DFT results

* GaB2As3 (Cmc21): GGA-PBEsol mean bond length at the Ga site for 4-fold coordination 2.432 Å
* Na6Cl5I (#65), neutral sodium vacancy (V_Na) (site 1 of 4), 24-atom cell, from the pure elements: PBE+D4 (remark: doubtful: it includes the strain energy of another functional's geometry) E_form 3.9 eV
* HfTa2C3(10-10) surface (#164), 5.5 Å film: GGA-PBEsol workfunction 4.6 eV
* ordered PbS0.5Se0.5(1 1 0) surface (#123), 12.0 Å film: TPSS (remark: doubtful: it includes the strain energy of another functional's geometry) surface formation energy 0.2 J/m2
* NaCl-type barium oxide(1 1 0) surface, 11.9 Å film: HSE06@PBE IP 3.8 eV; vs experiment: BaO (Fm-3m): ionisation energy = 5 eV (photoemission threshold)
* ruthenium dioxide, film, in (100) orientation,, about 9 Å thick, with Se for the outermost O: r2SCAN+rVV10 workfunction 5.3 eV
* Nb2W2S4TeSe3, free-standing 2D crystal: GGA-PBE workfunction 5.7 eV
* TaPbS2(11-20) surface (#194), 8.4 Å film: r2SCAN+SOC workfunction 4.1 eV
* Al4PAs2Sb (#156), neutral aluminum vacancy (V_Al) (next to 4 As), 32-atom cell, from the pure elements: PBE+D3(BJ) (remark: doubtful: it includes the strain energy of another functional's geometry) E_form 3.3 eV
* Al2AsSb (P1), S substituting for As (site 3 of 3), 1 in 6: PBE+D3 computed electronic gap between occupied and empty levels 0.000 eV
* MnSbSe3, free-standing 2D crystal: GGA-PBE (remark: not the ground state) average nearest-neighbor distance 2.566 Å, thickness excluding van der Waals radii 2.962 Å, unit-cell parameter a 6.732 Å, mean bond length at the Sb site for 4-fold coordination 2.818 Å
* TaSnSe4 (#10), free-standing 2D crystal, 2 layers: optB88-vdW cleavage energy 0.4 J/m2
* KRbH2 (P4/mmm), Cs substituting for K, 1 in 8: PBE0@PBE computed maximum bandgap in the neighbourhood of the Fermi energy 4.354 eV, computed electronic gap between occupied and empty levels 4.354 eV
* InAs, (110) film, about 9 Å thick, with N for the outermost As: HSEsol electron affinity 5.1 eV
* TiGeSi2N4O2 (#1): GGA-PBE mean bond length at the Ti site for 4-fold coordination 1.892 Å
* W2MoSi4Ge2 (#5): GGA-PBE frequency of the lowest Γ-point optical mode (negative values denote imaginary frequencies) 130.2 cm-1
* potassium molybdate (#227), neutral native oxygen interstitial (O_i), 28-atom cell: HSE06@PBE computed maximum bandgap in the neighbourhood of the Fermi energy 5.192 eV, computed electronic gap between occupied and empty levels 5.192 eV
* rock salt lead selenide (#225): HSE06@PBE computed energy band gap 0.7 eV; vs experiment: band gap = 0.27 eV (approximate)
* Ti2Mo2CN(1 0 0) surface (#44), 4.2 Å film: GGA-PBE surface formation energy 2.0 J/m2
* hcp silver(0001) surface (#194), 7.3 Å film: WC workfunction 4.7 eV; vs experiment: Ag (Fm-3m): work function = 4.26 eV (pure bulk)
* BiSbSeS2 (#160): r2SCAN+D3(BJ) computed energy band gap 0.4 eV
* Mo2AlC MAX phase, neutral interstitial nitrogen atom (N_i), 32-atom cell: WC density of electronic states g(E) within roughly 0.4 eV on either side of the Fermi level 0.542 states/eV per atom
* MoPtNi (#44): r²SCAN (remark: doubtful: it includes the strain energy of another functional's geometry) heat of formation -0.2 eV/atom
* ordered Si0.5Ge0.5 (#119), aluminum-on-silicon substitution (Al_Si) (next to 2 Ge and 2 Si), 1 in 15: PET-MAD-S 1.6 (machine-learned potential) substitutional energy 0.2 eV
* sodium bismuth titanate (#146): GGA-PBEsol computed maximum bandgap in the neighbourhood of the Fermi energy 2.714 eV, computed electronic gap between occupied and empty levels 2.714 eV; vs experiment: Na0.5Bi0.5TiO3 (alloy, R3c): optical gap = 3.03 eV (ceramic, direct-gap Tauc plot, UV-visible Tauc plot)
* In2ScGa2AlN6 (#8): r²SCAN (remark: doubtful: it includes the strain energy of another functional's geometry) ΔH_mix relative to In2Ga3AlN6 (Cm) and In2Sc3AlN6 (Cm) 20.23 meV atom⁻¹
* Cd2Sn2AsP3 (#5), neutral antisite arsenic on the cadmium sublattice (As_Cd), 32-atom cell: HSE (remark: doubtful) total spin magnetic moment of the cell 0.023 μB, maximum atom-resolved spin moment 0.002 μB
* InGaAsBi (#25), under +2.4% of biaxial strain in the (100) plane ({100} on the underlying tetragonal axes): GGA-PBE unit-cell parameter a 4.308 Å, b-axis lattice constant 4.581 Å, unit-cell parameter c 6.536 Å
* β-molybdenum ditelluride, free-standing 2D crystal, 1 layer: r2SCAN+D3(BJ) heat of formation -0.2 eV/atom
* BaSrZr2O6 (#225): rigid-ion Morse (force field) ΘD (elastic) 573.6 K
* molybdenum diarsenide (#12): optB88-vdW (remark: doubtful: it includes the strain energy of another functional's geometry) heat of formation -0.2 eV/atom
* wurtzite gallium arsenide(11-20) surface (#186), 4.0 Å film: GGA-PBEsol average nearest-neighbor distance 2.408 Å, film thickness measured between the outermost atomic centers 2.478 Å, shortest interatomic distance 2.408 Å